DFT results

## beta-Ga2O3 (010) (clean surface), surface O atom (bonded to 2 Ga, and to Al of the adsorbate; 0.2 Å below the adsorbate-free surface's top heavy atom; one of 2 alike) beside reacted AlMe2(OiPr) (split into C4H10AlO (on Ga and O) and CH3 (on Ga)), at a coverage of 0.73/nm²
r²SCAN+rVV10 results
remark: the surface is metastable, as it has a lower form; other products may be lower
O-Ga bond length (min): 1.84 Å
longest O–Ga bond length: 1.89 Å
O(surface)-Al(adsorbate) bond distance: 1.82 Å